Simulation summary

We ran r²SCAN on Ni5Pt6Zn in Immm and found that its Ni–Pt nearest-neighbor distance is 2.60 angstrom and its Pt–Zn nearest-neighbor distance is 2.65 angstrom. We ran r²SCAN on NiPt3 in Cmmm and found that its Ni–Pt nearest-neighbor distance is 2.72 angstrom and its shortest Pt–Pt distance is 2.72 angstrom. When CrCu5Ga2 in P4/mmm is calculated with r²SCAN, the shortest Cu–Cu distance is 2.52 angstrom, the Cu–Ga nearest-neighbor distance is 2.52 angstrom and the Cr–Cu nearest-neighbor distance is 2.62 angstrom. When RhCuSb6 in C2/m is calculated with r2SCAN+rVV10, the Rh–Sb nearest-neighbor distance is 2.63 angstrom and the Cu–Sb nearest-neighbor distance is 2.64 angstrom. We ran r²SCAN on TaFeNi in Imma and found that its shortest Fe–Fe distance is 2.37 angstrom, its shortest Ni–Ni distance is 2.40 angstrom and its Ta–Ni nearest-neighbor distance is 2.79 angstrom. When HfCo6Si4 in P-6m2 is calculated with r²SCAN, the Co–Si nearest-neighbor distance is 2.24 angstrom and the Hf–Si nearest-neighbor distance is 2.83 angstrom. We ran r²SCAN on AlAsO4 in P21 and found that its As–O nearest-neighbor distance is 1.66 angstrom and its Al–O nearest-neighbor distance is 1.72 angstrom. When NpZrS4 in C2/m is calculated with r2SCAN+rVV10, the Zr–S nearest-neighbor distance is 2.56 angstrom and the Np–S nearest-neighbor distance is 2.69 angstrom. We ran r²SCAN on VPt2Zn in I4/mmm and found that its Pt–Zn nearest-neighbor distance is 2.71 angstrom and its V–Pt nearest-neighbor distance is 2.71 angstrom. We ran r²SCAN on Ba8EuB6N12 in Pm-3m and found that its B–N nearest-neighbor distance is 1.34 angstrom, its Eu–N nearest-neighbor distance is 2.62 angstrom and its Ba–N nearest-neighbor distance is 2.78 angstrom. When BaLaAgS3 in C2/m is calculated with r2SCAN+rVV10, the Ag–S nearest-neighbor distance is 2.61 angstrom, the La–S nearest-neighbor distance is 2.86 angstrom and the Ba–S nearest-neighbor distance is 3.12 angstrom. We ran r²SCAN on NdPtGe2 in Immm and found that its shortest Ge–Ge distance is 2.44 angstrom, its Pt–Ge nearest-neighbor distance is 2.50 angstrom and its Nd–Ge nearest-neighbor distance is 3.06 angstrom. When Pd5In3 in Pbam is calculated with r²SCAN, the Pd–In nearest-neighbor distance is 2.69 angstrom. We ran r²SCAN on BaZnAl3 in I4mm and found that its Zn–Al nearest-neighbor distance is 2.67 angstrom and its Ba–Al nearest-neighbor distance is 3.41 angstrom. We ran r²SCAN on CsH3 in Cmcm and found that its shortest H–H distance is 0.76 angstrom and its Cs–H nearest-neighbor distance is 3.03 angstrom. We ran r²SCAN on Mo4Ir5Zn in P4/mmm and found that its Ir–Zn nearest-neighbor distance is 2.67 angstrom and its Mo–Ir nearest-neighbor distance is 2.67 angstrom.